Computed values

GGA-PBEsol run on Zr3TiC4 in Pm-3m, neutral C vacancy defect (next to 6 Zr), supercell size: 32 atoms, reference: pure elements finished: energy of formation = 1.18 eV
r²SCAN+D3(BJ) run on TiMoS3Se in P3m1, neutral Se antisite on the S site (site 2 of 3), supercell size: 24 atoms, reference: pure elements finished: energy of formation = 0.38 eV
GGA-PBEsol run on Na2NiAlF7 in Imma, neutral Li interstitial, 44-atom cell, from the pure elements finished: energy of formation = -0.69 eV
MACE-MPA-0+D3(BJ) (machine-learned potential) run on Mo4SSe5Te2 in Pm, neutral S-on-Te antisite (site 1 of 2), 24-atom cell, from the pure elements finished: energy of formation = -1.16 eV
r²SCAN+D3(BJ) run on ZrSSe in P3m1, neutral interstitial F, supercell size: 27 atoms, reference: pure elements finished: energy of formation = -1.85 eV
LDA run on GeSb2S4, neutral S antisite on the Sb site (site 2 of 2) in a sheet, supercell size: 28 atoms, reference: pure elements (remark: doubtful: it includes the strain energy of another functional's geometry) finished: energy of formation = 0.82 eV
LAK run on wurtzite copper iodide, neutral I self-interstitial, supercell size: 36 atoms, chemical potential limit: I-rich (remark: doubtful: it includes the strain energy of another functional's geometry) finished: energy of formation = 3.89 eV
GGA-PBE run on ScAl5N6 in Cm, neutral N vacancy defect (site 1 of 6), supercell size: 36 atoms, reference: pure elements (remark: doubtful: it includes the strain energy of another functional's geometry) finished: energy of formation = 5.27 eV